| Crystal | Symmetry | Functional | Mean atomic volume [Å³/atom] |
|---|---|---|---|
| rhombohedral calcium aluminum arsenide (CaAl2As2) | R-3m | r2SCAN+rVV10 | 23.1 |
| triclinic LaTiSbO6 | P-1 | r2SCAN meta-GGA | 13.6 |
| tetragonal strontium ruthenium germanide (SrRuGe) | P4/nmm | r2SCAN+rVV10 | 22.8 |
| Th3SiC | Cmcm | GGA-PBEsol | 23.1 |
| tetragonal radium zinc arsenide (RaZn2As2) | I4/mmm | r2SCAN+rVV10 | 23.5 |
| tetragonal intermetallic Nb4Pt5Sn5 | I-4 | r2SCAN meta-GGA | 21.6 |
| tetragonal molybdenum rhenium boride (MoReB2) | I41md | r2SCAN meta-GGA | 10.1 |
| triclinic Na3AgMg4(PO4)4·4H2O | P1 | HSE06 hybrid DFT | 10.8 |
| cubic titanium iron ruthenium silicide (TiFeRuSi) | F-43m | r2SCAN meta-GGA | 12.3 |
| cubic intermetallic PaCo2Al | Fm-3m | r2SCAN meta-GGA | 16.0 |
| rhombohedral cesium tantalum tungsten oxide (CsTaW3O12) | R-3 | HSE06 hybrid DFT | 16.2 |
| NiAu11Tl5GeAs4P8 | Pm | DFT-LDA | 20.4 |
| Sc4HfSiO4(AsO4)4 | Imma | r2SCAN meta-GGA | 11.4 |
| tetragonal Ca3Ni2Ge2Se3 | I4/mmm | r2SCAN+rVV10 | 21.4 |
| Li2CaSn2Te4 | R-3m | r2SCAN meta-GGA | 29.8 |
| monoclinic zirconium tantalum nitride (ZrTa3N6) | P21/m | r2SCAN meta-GGA | 11.0 |